Simulation summary

compound, space group, case, method, distance from U to its farthest first-shell neighbor [Å], ε⊥ (normal to the (100) plane) [%]
orthorhombic Ge2U, Cmmm, ε_biax = +1.5% in the (100) plane, PBEsol, 3.441, -1.189